Computed values

Calculations on cubic PdGa₂F₆ (Fm3̄m) with DFT-r2SCAN (remark: doubtful: two programs disagree under PBEsol) yield a calculated energy gap of 1.57 eV.
Calculations on cubic TiTaCr₄ (F4̄3m) (+2% biaxial strain parallel to (110)) with HSE03+SOC yield a calculated energy gap of 0.00 eV.